Crystal & Space group & Functional & Result \\
\hline
Lu2O2S & P-3m1 & r²SCAN & mean on-site interatomic force constant (IFC) for Lu 225 N/m; mean on-site interatomic force constant (IFC) for O 188 N/m; mean on-site interatomic force constant (IFC) for S 125 N/m \\
Ag2MnGeS4 & I-4 & r²SCAN & rms thermal displacement of Ag atoms parallel to c at 298 K 0.189 Å; √⟨u_⊥c²⟩ of Ag at 298 K 0.181 Å; rms thermal displacement of Mn atoms parallel to c at 298 K 0.126 Å; √⟨u_⊥c²⟩ of Mn at 298 K 0.133 Å; rms thermal displacement of Ge atoms parallel to c at 298 K 0.106 Å; √⟨u_⊥c²⟩ of Ge at 298 K 0.105 Å \\